formula & method & remark & result \\
\hline
film of Fddd Sc2S3 (001) on Fm-3m MgO (100) & r²SCAN+rVV10 with HSE06 band edges & - & valence-band edge of Sc2S3 above that of MgO 1.86 eV; conduction-band edge of Sc2S3 above that of MgO -2.90 eV \\
film of Fm-3m PbS (111) on R-3c Al2O3 (0001) & r²SCAN+rVV10 with HSE06 band edges & - & valence-band edge of PbS above that of Al2O3 3.93 eV; conduction-band edge of PbS above that of Al2O3 -3.83 eV \\
film of P2_1/c TlAsS2 (001) on P-4m2 AlInAs2 (001) [zincblende (100)] & r²SCAN+rVV10 with HSE06 band edges & - & valence-band edge of TlAsS2 above that of AlInAs2 -0.962 eV; conduction-band edge of TlAsS2 above that of AlInAs2 -0.205 eV \\
Fm-3m Ar(100) on Fm-3m LiF(100) & r²SCAN+rVV10 with HSE06 band edges & - & valence-band edge of Ar above that of LiF -1.54 eV; conduction-band edge of Ar above that of LiF -2.98 eV \\
film of P-3m1 HfSe2 (0001) on Cmcm BaZnOS (110), fit 3 & r²SCAN+rVV10 with HSE06 band edges & - & valence-band edge of HfSe2 above that of BaZnOS -0.450 eV; conduction-band edge of HfSe2 above that of BaZnOS -2.83 eV \\
film of R-3 ZnPdF6 (01-12) on R-3c RhF3 (01-12) & r²SCAN+rVV10 with HSE06 band edges & - & valence-band edge of ZnPdF6 above that of RhF3 -1.65 eV; conduction-band edge of ZnPdF6 above that of RhF3 -0.956 eV \\
film of P4/nmm AcOBr (001) on Fm-3m SrS (100) & r²SCAN+rVV10 with HSE06 band edges & - & valence-band edge of AcOBr above that of SrS -1.78 eV; conduction-band edge of AcOBr above that of SrS -0.0180 eV \\
film of R-3m KHoS2 (10-11) on I-42d CuGaS2 (110) & r²SCAN+rVV10 with HSE06 band edges & 4f levels left out & valence-band edge of KHoS2 above that of CuGaS2 -0.396 eV; conduction-band edge of KHoS2 above that of CuGaS2 0.600 eV \\